crystal	space group	case	theory	remark	mean electron effective mass [electron masses]
Hf2S6Ti	P-3m1	-0.8% biaxial strain in the (0001) plane	PBE+D3(BJ)	doubtful: the gap is so narrow that the bands may be inverted	0.70
CdSe2Sn	-	2D sheet	SCAN	-	0.32
Cd2MgO6Pb3	P4mm	at 3 GPa	LDA	doubtful	2.62
AlAs4Ga2In	Cm	+1.5% uniaxial strain along [001], other dimensions held	TASK	-	0.10
HfO8Ti2Zr	Pm	+1% uniaxial strain along [001]	PBEsol	-	0.99
MgCd2ZnS4	Pm	+2.4% biaxial strain in the (001) plane	LDA	-	0.16
scandium digermanate	C2/c	-	PBE	-	0.59
BiSb5Se9	-	2D sheet, +2.4% uniaxial strain in its plane, at right angles to a shortest lattice vector, other dimensions held	LAK	-	0.15
cubic strontium nickel tungstate	-	-	PBEsol	doubtful	0.65
AlAsB3N3	Pmm2	-	PBE+D3(BJ)	-	0.55
Ge3SSeTe	Cm	-	revPBE	-	0.20
CaHfO6SrZr	F-43m	at 3 GPa	r²SCAN	-	0.51
NaLiBi2O6	R3	-	vdW-DF	-	0.54
S8Se2Sn4Ti	P3m1	-	optB88-vdW	doubtful: the gap is so narrow that the bands may be inverted	0.47
SSe3Te2Zn6	P3m1	at 1.5 GPa	PBE	-	0.09
MgInAlO4	R3m	-1% uniaxial strain along [1-100]	PBE	-	0.30